* orthorhombic AuSn₈Sb (space group No. 21): BLYP (remark: doubtful: it relaxed to a cell whose proportions differ from the given one's by over 8%) electronic density of states near the Fermi level (within about 0.2 eV) 0.577 states/eV per atom
* MnRh3B2C2 (space group P-6m2), -2.4% uniaxial strain along [0001]: PW91 electronic density of states near the Fermi level (within about 0.2 eV) 0.286 states/eV per atom